Calculated properties

| Compound | Case | Theory | Remark | Result |
|---|---|---|---|---|
| splitting of adsorbed SiCl2 into adsorbed SiCl and one chlorine adatom on Si-terminated Mo3Si(110) with silicon predeposited at an areal density of 14.8 atoms/nm² | 1.35 nm² surface supercell | harmonic transition-state theory on optB88-vdW//rev-vdW-DF2 | the same calculation in rev-vdW-DF2 missed its lab check on clean surfaces' barriers; the layer has a lower arrangement that the search missed | log10 of the reaction probability per incident gas molecule at 300 °C 0.0 |
| otherwise pristine GaP(110) surface | reaction C2H5* + H* → C2H6(g) (recombinative desorption) at two bonded surface atoms (Ga-C2H5 and P-H), 1.25 nm² surface cell | r2SCAN+rVV10 | charges from the smooth valence density | QTAIM charge on the reacting P atom at the transition state -0.71 e; QTAIM charge on the reacting Ga atom at the transition state 0.93 e; QTAIM charge on the reacting H atom at the transition state 0.03 e; QTAIM charge on the reacting C atom at the transition state -0.36 e |
| SiH3N(CH3)2(ads) on (Co,Si)-terminated CoSi(100) with N(CH3)2(ads) already present at 3.4 nm⁻² | 1.17 nm² surface supercell | rev-vdW-DF2 | the layer rearranges into a higher form than its reference, and a lower one may exist; it may split as it lands | sum of net atomic Bader charges over the adsorbate -0.23 e; adsorption-induced work function change -0.17 eV; ω_max of the adsorbate (harmonic) 3060 cm-1 |
| 3C-SiC (F-43m) at a substitutional Be doping level of 7.6×10²⁰/cm³ (1.56% of Si sites) | periodic dopant array, charge state q = 0, cell fixed to the undoped r2SCAN lattice, local symmetry 3m, no SOC | LAK on r2SCAN geometries | not checked against measurements; another form is close in energy, and other methods may prefer it | εv − εF 0.048 eV; energy difference between the conduction band edge and the Fermi level (Ec − EF) 2.165 eV |